Computed values

bare Ru(0001) slab, tetrakis(tert-butoxo)hafnium adsorbed on a full inhibitor layer of (dimethylamino)trimethylsilane (bound by SiMe3(NMe2) → SiC5H14N* + ½ H2; 1.9 per nm²), less one molecule per cell,, lateral cell area: 1.57 nm²
functional: transition-state theory on rev-vdW-DF2//r²SCAN+rVV10
remark: not checked against measurements; the inhibitors move aside, over an unknown barrier; with estimated vibrations
E_a(molecular desorption, 250 °C) in the Arrhenius rate law: 0.85 eV
log10 of the molecular desorption rate constant in s⁻¹ at 150 °C: 10.6
log10 of the molecular desorption rate constant in s⁻¹ at 250 °C: 12.6

Mo(110) with a (2×1) overlayer of 0.5 ML O in threefold hollow sites, RuO4 adsorbed, lateral cell area: 1.12 nm²
functional: transition-state theory on r²SCAN+rVV10
remark: not checked against measurements; includes a rearrangement of the surface; the adsorbed molecule has a nearly broken bond
E_a(molecular desorption, 250 °C) in the Arrhenius rate law: 7.10 eV
log10 of the desorption prefactor of the molecularly adsorbed species in s⁻¹ at 250 °C: 17.6
log10 of the molecular desorption rate constant in s⁻¹ at 150 °C: -66.9
log10 of the molecular desorption rate constant in s⁻¹ at 250 °C: -50.7
log10 of the molecular desorption rate constant in s⁻¹ at 350 °C: -39.8
log10 of the molecular desorption rate constant in s⁻¹ at 450 °C: -31.9

amorphous TiO2 surface with an OH density of 4.1 nm⁻², HfCl4 adsorbed on a full inhibitor layer of bis(dimethylamino)dimethylsilane (bound by SiMe2(NMe2)2 + H* → SiC4H12N* + C2H7N; 2.0 per nm²), less one molecule per cell,, lateral cell area: 1.46 nm²
functional: transition-state theory on optB88-vdW//r²SCAN+rVV10
remark: not checked against measurements; one patch of a glass that a learned potential made; with estimated vibrations
E_a(molecular desorption, 250 °C) in the Arrhenius rate law: 1.81 eV
log10 of the molecular desorption rate constant in s⁻¹ at 150 °C: -3.7
log10 of the molecular desorption rate constant in s⁻¹ at 250 °C: 0.4
log10 of the molecular desorption rate constant in s⁻¹ at 350 °C: 3.2

bare Cu(111) slab, tetrakis(ethylmethylamido)hafnium adsorbed on a full inhibitor layer of pyridine (bound by pyridine → C5H4N* + ½ H2; 4.7 per nm²), less one molecule per cell,, lateral cell area: 1.48 nm²
functional: transition-state theory on rev-vdW-DF2//r²SCAN+rVV10
remark: not checked against measurements; with estimated vibrations
E_a(molecular desorption, 250 °C) in the Arrhenius rate law: 0.78 eV
log10 of the molecular desorption rate constant in s⁻¹ at 150 °C: 11.1
log10 of the molecular desorption rate constant in s⁻¹ at 250 °C: 12.9